According to transition-state theory on ωB97M(2)//PBE0-D3(BJ), the gas-phase reaction MoCl4(thf)2 + SiH4 → MoHCl3(thf)2 + SiH3Cl (thf: tetrahydrofuran) (remark: not checked against measurements; oxidative addition wasn't searched) has a log10 of the rate per molecule in s⁻¹ under 100 Pa of the co-reactant (200 °C) of -6.9, a log10 of the rate per molecule in s⁻¹ under 100 Pa of the co-reactant (300 °C) of -5.2 and a log10 of the rate per molecule in s⁻¹ under 100 Pa of the co-reactant (400 °C) of -4.1.
At the vdW-DF2 level, HNEtMe adsorbed on bare Ru(0001) (intact molecule, surface coverage 0.99 nm^-2) (remark: the same calculation in r2SCAN+rVV10 missed its lab check) shows an adsorption energy (negative if bound) of -1.03 eV.
According to r2SCAN+rVV10, single Ca atom on freestanding 1H-MoS2 monolayer with an S divacancy formed by removing the top and bottom S atoms of one column (remark: this method missed its lab check) has a binding energy (at its deepest site, against the free atom, positive if bound) of 3.90 eV, an energy relative to the free atom (at the transition state for passing through) of 2.13 eV, an energy relative to bulk Ca (at its deepest site) of -1.66 eV, an energy relative to bulk Ca (at the transition state for passing through) of 4.37 eV, an energy relative to an adatom on the pristine sheet (at its deepest site) of -2.13 eV and an energy relative to an adatom on the pristine sheet (at the transition state for passing through) of 3.89 eV.
According to r²SCAN, polar orthorhombic (Pca21) ZrO2 with La on 6.25% of the cation sites and compensating vacancies on 1.56% of the O sites (film orientation (111), -2% biaxial strain, Zr30La2O63 simulation cell, one quasi-random structure) (remark: not checked against measurements) has a lattice constant a of 5.270 Å, a lattice constant b of 5.075 Å and a lattice constant c of 5.133 Å.
According to DLPNO-CCSD(T)/CBS//B3LYP-D4 plus ωB97M-V/SMD solvation, aqueous-phase Si–O bond scission by HF + H3O⁺ in the SiO2 model cluster SiF3-OSi(OH)3 (3 additional explicit water molecules, 1 M preassociated etchant, associative pathway) (remark: this method missed its lab check) has a Gibbs energy of the reactant complex relative to the separated reactants (25 °C) of 26.3 kJ/mol, a Gibbs energy of the first transition state relative to the separated reactants (Si-F forms, 25 °C) of 42.3 kJ/mol, a Gibbs energy of the first intermediate relative to the separated reactants (adduct, 25 °C) of 23.1 kJ/mol, a Gibbs energy of the second transition state relative to the separated reactants (Si-O forms, 25 °C) of 50.3 kJ/mol, a Gibbs energy of the second intermediate relative to the separated reactants (adduct, 25 °C) of 34.9 kJ/mol and a Gibbs energy of the third transition state relative to the separated reactants (H transfer, 25 °C) of 41.4 kJ/mol.
At the HSE level, KAu3Sn3 (Pmmn) (r2SCAN-relaxed structure, a < b < c) shows a product ρλ of resistivity and mean free path (constant mean free path, along a) of 17.2 ×10⁻¹⁶ Ω m², a product ρλ of resistivity and mean free path (constant mean free path, along b) of 25.3 ×10⁻¹⁶ Ω m², a product ρλ of resistivity and mean free path (constant mean free path, along c) of 19.1 ×10⁻¹⁶ Ω m² and a product ρλ of resistivity and mean free path (constant mean free path, from the conductivity's mean over directions) of 20.0 ×10⁻¹⁶ Ω m².
At the rev-vdW-DF2 level, the W interstitial defect inside an unsupported 2H-WSe2 monolayer with 2% in-plane biaxial compressive strain (remark: the same atoms are lower as another defect; not checked against measurements) shows a formation energy when neutral (from bcc W) of 6.38 eV, a formation energy when neutral (W-rich) of 6.38 eV and a formation energy when neutral (Se-rich) of 7.82 eV.
According to RPBE//rev-vdW-DF2, conversion of one MoO2F2(g) with 3 CH3CH(CH3)OH(g) to Mo(s), releasing 3 CH3C(CH3)O(g), 2 H2O(g) and 2 HF(g) (remark: this method missed its lab check, putting depositions too far uphill) has an electronic reaction energy of 2.49 eV, a reaction free energy with each gas at 1 bar (200 °C) of -0.01 eV, a reaction free energy with each gas at 1 bar (300 °C) of -0.48 eV and a reaction free energy with each gas at 1 bar (400 °C) of -0.95 eV.